Calculations on S substituting for C (site 3 of 3) in TaNb5C6 in P-3m1 (1 in 24) with r2SCAN+SOC yield an electronic density of states near the Fermi level (within about 0.4 eV) of 0.306 states/eV per atom.
Calculations on Cu substituting for Zn (site 3 of 5) in Be5Zn5S8Te2 in Cm (1 in 10) with DFT (r2SCAN) (remark: doubtful) yield a net spin magnetic moment per cell of 0.331 Bohr magnetons and a maximum local spin moment of 0.048 Bohr magnetons.